Simulation summary

Compound, Symmetry, Theory, Remark, me* [m₀]
Sn6SSeTe4, P3m1, rVV10, doubtful: the gap is so narrow that the bands may be inverted, 0.18
Ga3Al5As4P4, R3m, DFT (r2SCAN), -, 0.35
ZnScAsSe, R3m, optB88-vdW, -, 0.18
La3CuO6, P2/m, DFT (PBEsol), doubtful, 2.46
InAl4Sb4As, Cm, DFT (PBEsol), -, 0.23
Cd2Al2SiGeN6, P1, DFT (PBEsol), -, 0.27
Al3BP3N, Pmm2, DFT (r2SCAN), -, 0.64
KInSe2, P-3m1, r²SCAN+D3(BJ), doubtful, 0.17
ScCuOTe, P4/nmm, DFT (PBEsol), -, 1.43
MgGa2Se4, P-42m, HISS, -, 0.19
SrAg2Se2, P-3m1, DFT (r2SCAN), -, 0.14
AlAsO4 (aluminum orthoarsenate), F-43m, OFR2, -, 0.50